Simulation summary

crystal & symmetry & case & method & remark & result \\
\hline
monoclinic hafnium oxide & P2$_{1}$/c & substitutional La on the Hf site complexed with substitutional Al on the Hf site, charge state -1, total spin 1/2, approximate point group C1 & DD-PBE0 on HSE06 geometries & this charge is never the stable one & sum of Al atomic spin populations 0.00 electrons; sum of Hf atomic spin populations -0.02 electrons; sum of La atomic spin populations 0.01 electrons; sum of O atomic spin populations 1.01 electrons \\
wurtzite aluminum nitride & - & substitutional Zr on the Al site complexed with substitutional Mg on the Al site, q = -1, S = 1/2, approximate Cs symmetry & HSE06 & - & sum of Al atomic spin populations 0.15 electrons; sum of Mg atomic spin populations 0.02 electrons; sum of N atomic spin populations 0.21 electrons; sum of Zr atomic spin populations 0.62 electrons \\
alpha-alumina & R-3c & substitutional Zn on the Al site complexed with substitutional Y on the Al site, charge state 0, total spin 1/2, approximate point group C1 & r2SCAN on HSE06 geometries & - & sum of Al atomic spin populations -0.02 electrons; sum of O atomic spin populations 0.98 electrons; sum of Y atomic spin populations 0.01 electrons; sum of Zn atomic spin populations 0.03 electrons \\
4H-SiC & P63mc & Al on Si's site next to Be on Si's site, 4H polytype, charge 0, spin 1/2, on the hexagonal site of Si and the quasi-cubic site of Si, about Cs symmetry & DD-PBE0 on HSE06 geometries & the ground state is unsure; may be spin-contaminated & sum of Al atomic spin populations -0.01 electrons; sum of Be atomic spin populations 0.08 electrons; sum of C atomic spin populations 0.88 electrons; sum of Si atomic spin populations 0.05 electrons \\